Computed values

Task: estimate the HSE result for tetragonal Mg2SnS4 (space group #121) (+3.6% (100) biaxial strain, out-of-plane dimension fixed).
Answer: theoretical band gap 3.52 eV
In the lab, unstrained Mg2SnS4 (orthorhombic, Pnma) shows a band gap of 2.05 eV (approximate).